orthorhombic Sn2Cu3Au3 (Amm2, no. 38), uniaxially strained by -3% along [010] by DFT-r2SCAN → N(E) within ~0.2 eV of EF 0.256 states/eV per atom, E(ε) − E(0) 2.030 meV per atom, axial stress under uniaxial loading (tensile positive) -1.283 GPa